Simulation summary

r2SCAN+rVV10 gives wurtzite ZnO with Ca on 8.33% of the cation sites ((0001) film at +1% biaxial strain, one quasi-random Zn44Ca4O48 cell) a mass density ρ of 5.416 g/cm3, an effective IR-active phonon frequency for E ⊥ c of 396 cm^-1 and an effective polar optical phonon frequency parallel to the c axis of 353 cm^-1.
r2SCAN+rVV10 predicts that oxygen-deficient tetragonal ZrO2 (P42/nmc), 3.12% of O sites vacant with no charge compensation (epitaxially constrained to the polar phase's +2% biaxially strained (001) plane, in its own most stable orientation, Zr32O62 cell) (remark: the atoms moved further after the cell was relaxed, which leaves some stress) has a mass density ρ of 5.823 g/cm3.
r2SCAN+rVV10 predicts that monoclinic ZrO2, space group P21/c, doped with barium (3.12% of cation sites) and containing 1.56% compensating oxygen vacancies (0% biaxial strain relative to the polar phase's (001) plane, lowest-energy orientation for this phase, one Zr31BaO63 SQS cell) has a mass density ρ of 5.888 g/cm3 and an effective IR-active phonon frequency of 341 cm^-1.
GGA-PBEsol predicts that amorphous solid ZrSi (liquid-quenched) (remark: a learned potential made the glass) has a dens. of 5.51 g/cm3 and a volume change from the Cmcm crystal with as many atoms (uncertain by 0.5 points or more) of 4.1 %.